Simulation summary

Calculations on Ba2IrO4 (I4/mmm) with DFT-LDA yield an E_f of -2.32 eV per atom.

Calculations on Ag2BaNb2O7 (I4/mmm) with DFT-LDA yield an E_f of -2.47 eV per atom.

With GGA-PBEsol, we obtain for In3Bi3Te5Se (Cm) an E_f of -0.21 eV per atom.

Calculations on Li2CdSiSe4 (I-42m) with r²SCAN yield an E_f of -0.97 eV per atom.

With r2SCAN+SOC, we obtain for La6InGe2 (P-62m) an E_f of -0.65 eV per atom.

Calculations on Sr6Pt2Au (P-31m) with BLYP yield an E_f of -0.90 eV per atom.

With PET-MAD-S 1.6 (machine-learned potential), we obtain for SrSiCl6 (Fm-3m) an E_f of -1.65 eV per atom.

With HSE06+D3(BJ), we obtain for AsS2 (P63/mmc) (remark: doubtful: it relaxed to a cell whose proportions differ from the given one's by over 8%) an E_f of 0.30 eV per atom.

With r2SCAN+D3(BJ), we obtain for C17H15NO4 (P1) an E_f of -0.16 eV per atom.

Calculations on U3Si (I4/mmm) (started as Fmmm) with r²SCAN yield an E_f of -0.26 eV per atom. In the lab, U3Si (I4/mcm) shows a formation enthalpy of -22 kcal/mol (298 K).

Calculations on Sr4Cu4AsPBi2 (P-6m2) with optB88-vdW (remark: doubtful: it includes the strain energy of another functional's geometry) yield an E_f of -0.68 eV per atom.

With LAK, we obtain for Sr3Sc2O7 (I4/mmm) an E_f of -3.06 eV per atom.